With PBEsol ΔSCF on HSE06 geometries, we obtain for an O atom (bonded to 2 Si at 1.61 to 1.62 Å with an angle of 165°; 2.4 Å from the defect's centre; 3.0 Å into the amorphous SiO2 from the interface) at an O vacancy (charge 0; 0.9 Å into the amorphous SiO2 from the interface) in a stack of SiO$_2$/Si(110) (remark: atoms' shifts narrowly missed their lab check; one small model of the interface) a XPS binding-energy shift of O 1s from the same atom's defect-free value of -0.27 eV, an initial-state contribution to the O 1s core-level shift relative to the same atom without the defect of 0.13 eV and a ΔE$_B$^final(O 1s), screening term only, vs. the same atom without the defect of -0.40 eV.

Calculations on an O atom (neighbours Ga at 1.79 Å (which has 4 O), Ga at 1.91 Å (5 O), Ga at 2.01 Å (4 O); 2.52 Å from the defect) at interstitial H (charge -1; as H on metal; nearest metals Ga at 1.6 Å, Ga at 2.3 Å, Ga at 2.6 Å, Ga at 3.0 Å and Ga at 3.2 Å) in amorphous oxide of Ga and Zn in the atomic ratio 5:1 with LAK ΔSCF on r²SCAN geometries (remark: not checked against measurements; a learned potential made the glass; usually not the lowest form at this charge; without the cell's charged background, about 0.2 eV higher per unit of positive charge) yield a XPS chemical shift ΔE$_b$ of the O 1s level relative to its mean in the defect-free film of -0.44 eV.